Simulation summary

At the r2SCAN+U level, Pb2FeNbO6 [R3] shows a net magnetization of 0.0 Bohr magnetons per atom. At the r2SCAN with independent particles and HSE06's gap, where absorption reaches 1 per μm level, Ba3ZrSnO6 [R-3c, rhombohedral] shows a photon energy at α = 1 × 10⁴ cm⁻¹ of 2.23 eV.